Simulation summary

## Si2Ti (space group #70), N atoms randomly occupying interstitial sites, 2.9 defects per 100 lattice sites, static lattice, directionally averaged
r2SCAN + Kubo-Greenwood on PBEsol geometries results
remark: not checked against measurements
ρ0: 44.0 μΩ cm
residual electrical resistivity normalized by defect concentration: 15 μΩ cm per % of sites

## aqueous In-Sb scission with H3PO4 as the etching species (In(OH)2(H2O)-SbH2 cluster for InSb), 1 M etchant, 3 more waters treated explicitly, bond from the metal to the incoming group forms first
ωB97M-V/C-PCM//B3LYP-D4 results
remark: this method missed its lab check; the change with temperature is unreliable; the metal has fewer neighbors than in many solids, so may react far more easily than its film; the metal may hold too few waters; ωB97M-V's barriers on metals are below measured ones
decadic logarithm of the Eyring–Polanyi rate per bond in s⁻¹ at 80 °C with etchant at 1 mol dm⁻³: -7.8
decadic logarithm of the Eyring–Polanyi rate per bond in s⁻¹ at 160 °C with etchant at 1 mol dm⁻³: -3.9

## polar o-Hf0.5Zr0.5O2 with 6.25% of the cations replaced by Ce, (001) layer under equibiaxial strain of -3%, one Hf15Zr15Ce2O64 special quasi-random cell, domain-wall-free polarization reversal through the tetragonal phase
DFT-PBEsol results
remark: the same calculation in r2SCAN+rVV10 missed its lab check; real films switch at far lower fields
theoretical intrinsic coercivity from the steepest slope of the polarization-reversal path, forward: 12.4 MV/cm
intrinsic switching field from the maximum slope of the energy path, backward: 11.9 MV/cm

## amorphous SiO2 with 4.1 OH per nm², loss peak (mostly the O-H stretch of OH bonded to Si) in the infrared difference spectrum (after less before, reacting groups only, field normal to the surface, 20 cm-1 line width) of the step O-H* + Si(nPr)(OMe)3 → O-Si(nPr)(OMe)2* + MeOH, 1.5 nm² cell
r2SCAN+rVV10 results
remark: not checked against measurements; one small patch, and a learned potential made the glass; the product may have lower forms
magnitude of the negative IR difference peak per cell, as the intensity of one line of equal height: 60 km/mol